DFT results

HSE06 gives chalcopyrite CuGaTe2 (space group I-42d) a calculated least direct gap of 1.39 eV and a calculated band gap with spin-orbit coupling of 1.14 eV. In the lab, CuGaTe2 (I-42d) shows a band gap of 1.23 eV (chalcopyrite) and a band gap of 1.24 eV (300 K, p-type).
r2SCAN predicts that monoclinic BiRh$_2$Te$_3$ (bismuth rhodium telluride) (space group Pm, no. 6) has a volume of 24.3 Å³ per atom.
LDA gives orthorhombic Zr$_3$Ni$_3$InSb$_2$ (zirconium nickel indium antimonide) (space group Imm2, no. 44) a density of 8.24 g/cm³, an energy above competing phases of -11 meV/atom and a states at Fermi level of 0.32 per eV per atom.
r2SCAN+U gives monoclinic LiNiTi(PO$_4$)$_2$ (space group P2$_1$/m, no. 11) a volume of 10.8 Å³ per atom.
r2SCAN gives ThP2O7 (space group Pca21) an electron self-trapping energy of 1.22 eV, a depth of the self-trapped electron's level of 2.59 eV and a depth of the level of an electron self-trapped on Th of 2.59 eV.
r2SCAN gives tetragonal intermetallic V$_2$Ru (space group I4/mmm, no. 139) a density of 8.52 g/cm³, a cohesive energy of 5.59 eV/atom and a states at Fermi level of 0.673 per eV per atom.
r2SCAN predicts that monoclinic Zn$_{29}$PdO$_{30}$ (zinc palladium oxide) (space group Cm, no. 8) has a formation energy of -1.56 eV per atom.
r2SCAN predicts that the tetragonal intermetallic Cu$_4$AgAu$_3$ (100) surface (space group I4/mmm, no. 139) has a surface energy of 1.27 J/m².
r2SCAN predicts that tetragonal MnRh$_2$ZnSb (manganese rhodium zinc antimonide) (space group I4/mmm, no. 139) has a net magnetic moment of 0.00 μB per atom.
a calculation of effective masses (r2SCAN on HSE06's structure, without spin-orbit coupling) predicts that Li5Ga4Al11O10N10 (space group Pmc21) (remark: or more) has an electron mass in the heaviest direction of 50 mₑ.
r2SCAN+U gives triclinic Co$_2$Mn$_4$O$_{11}$ (cobalt manganese oxide) (space group P$\bar{1}$, no. 2) a formation energy of -1.61 eV per atom.
r2SCAN+rVV10 predicts that cubic Ta$_4$H$_3$ (tantalum hydride) (space group I$\bar{4}$3d, no. 220) has a volume of 11.2 Å³ per atom.
the study of a defect (r2SCAN, against HSE06's band edges, with one trapped carrier's self-interaction removed) gives a Sb-for-Te substitution in orthorhombic ZnBe$_3$Te$_4$ (zinc beryllium telluride) (space group Pmn2$_1$, no. 31) a defect's formation energy in mid-gap, under the growth that favours it of 0.26 eV.
r2SCAN predicts that tetragonal Ir$_{19}$Al$_{14}$Si$_{28}$ (iridium aluminum silicide) (space group I4/mmm, no. 139) has a shear modulus of 79 GPa and a Young's modulus of 209 GPa.
r2SCAN+U gives monoclinic Ba$_3$FeMo$_2$O$_{12}$ (barium iron molybdenum oxide) (space group C2/c, no. 15) a largest atomic moment of 1.43 μB, a magnetisation of 0.00 T and a lead of parallel spins over the best other order of -1 meV per magnetic atom.
r2SCAN gives hexagonal intermetallic Nb$_2$OsAl$_3$ (space group P6$_3$/mmc, no. 194) a net magnetic moment of 0.00 μB per atom.